Calculated properties

Q: What does r²SCAN give for BaPdCuSb2 in P4/nmm?
A: The elastic constant C11 is 103 GPa, the elastic constant C12 is 49.2 GPa, the elastic constant C13 is 54.3 GPa, the elastic constant C33 is 106 GPa, the elastic constant C44 is 32.1 GPa and the elastic constant C66 is 29.3 GPa.

Task: estimate the r²SCAN result for Ti₂Pd₂Au in Cmcm.
Answer: elastic constant C11 249 GPa, elastic constant C12 132 GPa, elastic constant C13 111 GPa, elastic constant C22 274 GPa, elastic constant C23 112 GPa and elastic constant C33 272 GPa

Q: What does r²SCAN give for SrBOF3 in P21/c?
A: The elastic constant C44 is 49.8 GPa, the elastic constant C55 is 29.0 GPa, the elastic constant C66 is 37.0 GPa, the elastic constant C15 is -4.0 GPa, the elastic constant C25 is -3.1 GPa and the elastic constant C35 is -11.8 GPa.

Q: What does r²SCAN give for CaNiSi₂ in Cmcm?
A: The elastic constant C11 is 159 GPa, the elastic constant C12 is 66.3 GPa, the elastic constant C13 is 37.8 GPa, the elastic constant C22 is 177 GPa, the elastic constant C23 is 90.7 GPa and the elastic constant C33 is 204 GPa.